Simulation summary

When a (001)-oriented surface of galena (PbS) (Fm-3m, #225) (8.8 Å slab) is calculated with HSE06@PBE, the electron affinity is 3.28 eV. In the lab, PbS (Fm-3m) shows an electron affinity of 4.6 eV (300 K).
When Zn3SeTe2 (P3m1) is calculated with GGA-PBEsol (remark: doubtful), the mean electronic relative permittivity is 9.074 and the long-wavelength refractive index (mean over directions) is 3.012.
We ran GGA-PBEsol on the Cu2Sb-type MnAlGe (100) surface (P4/nmm, #129) (7.7 Å slab) and found that its work function is 4.66 eV.
We ran GGA-PBEsol on the MnFe2Co (010) surface (Cmmm, #65) (3.9 Å slab) (remark: doubtful) and found that its surface energy is 2.63 J/m².
When hexagonal ZrO (P-62m, #189) is calculated with GGA-PBE, the lattice constant a is 5.313 Å, the lattice constant c is 3.201 Å, the density is 6.827 g/cm³, the mean distance to the nearest neighbour is 2.193 Å and the mean distance from Zr to its 3 nearest neighbours is 2.233 Å.
When the ordered InP0.5Sb0.5 (11-20) surface (R3m, #160) (8.9 Å slab) is calculated with GGA-PBEsol, the computed band gap is 0.82 eV.
When the SiC (11-20) surface (P3m1, #156) (4.6 Å slab) is calculated with GGA-PBE, the mean distance to the nearest neighbour is 1.687 Å, the distance between the film's outermost nuclei is 3.120 Å and the shortest distance between two atoms is 1.384 Å.
When a Sb dopant on a Ge site in ordered Sn0.5Ge0.5O2 (Cmmm, #65) (1 out of 4) is calculated with GGA-PBE, the lattice constant a is 6.645 Å, the lattice constant b is 6.730 Å, the lattice constant c is 3.144 Å, the mean distance from the doped site to its 6 nearest neighbours is 2.058 Å and the change in volume per atom is 5.022 %.
When the (11-20) surface of WC-type MoN (P-6m2) (12.8 Å film) is calculated with GGA-PBEsol, the surface energy is 2.25 J/m².
We ran GGA-PBE on a neutral Te vacancy defect (next to 1 Bi and 2 Sb) in a sheet of BiSbSeTe2 (20-atom supercell, referenced to the pure elements) and found that its formation energy is 1.45 eV.
We ran GGA-PBEsol on Ti2GaAs3 (P-6m2, #187) and found that its density of states within about 0.4 eV of the Fermi level is 0.513 states/eV per atom.
When CuGaBr4 (P2/m, #10) is calculated with HSE, the computed smallest direct gap is 1.669 eV.
When a sheet of CrCoS2Br2 is calculated with r²SCAN (remark: doubtful: it includes the strain energy of another functional's geometry), the formation energy is -0.81 eV per atom.
When the Ni3AgZn4 (010) surface (Cmmm, #65) (12.0 Å slab) is calculated with GGA-PBE, the computed band gap is 0.00 eV.
We ran GGA-PBEsol on the TlCl (001) surface (Fm-3m, #225) (13.1 Å slab) (remark: doubtful: it includes the strain energy of another functional's geometry) and found that its surface energy is 0.08 J/m².
We ran GGA-PBE on the L10 NiCu (110) surface (14.0 Å slab) (remark: doubtful) and found that its density of states within about 0.2 eV of the Fermi level is 1.356 states/eV per atom.
We ran DFT-LDA on the face-centered cubic Al (001) surface (18.1 Å slab) and found that its work function is 4.31 eV. Experimentally, it has a work function of 4.41 eV (fcc, (001) face).
When Rb2MgZnF6 (P4/mmm, #123) is calculated with GGA-PBEsol, the volume is 13.6 Å³ per atom.
When the AgO4I (100) surface (I-42m, #121) (5.2 Å slab) is calculated with PBE+D3 (remark: doubtful: it includes the strain energy of another functional's geometry), the surface energy is 0.40 J/m².
We ran GGA-PBE on a sheet of Nb4TeS3Se4 (remark: doubtful: it includes the strain energy of another functional's geometry) and found that its energy of mixing from NbSSe and NbTeSe as such sheets is -7.214 meV/atom.
When O3-NaTiO2 is calculated with GGA-PBE, the density of states within about 0.4 eV of the Fermi level is 0.488 states/eV per atom, the spin polarisation near the Fermi level is 20.17 % and the largest spin moment on one atom is 0.387 μB.
When CsLi2AuS2 (C2/m, #12) is calculated with GGA-PBE (remark: doubtful: the cell and its end members may not have kept one structure), the energy of mixing from CsLi3S2 and CsAu3S2 in the P-3m1 structure is -78.91 meV/atom.
We ran GGA-PBEsol on the Fe3NiB2 (110) surface (Fmm2, #42) (3.6 Å slab) and found that its net magnetic moment is 1.16 μB per atom.
We ran rigid-ion Morse (force field) on the ordered Sn0.5Si0.5O2 (010) surface (Cmmm, #65) (12.9 Å slab) and found that its surface energy is 1.94 J/m².